First-principles data

Ti₂CN (space group R-3m, rhombohedral) | GFN1-xTB (tight binding) | mean atomic volume 10 Å3/atom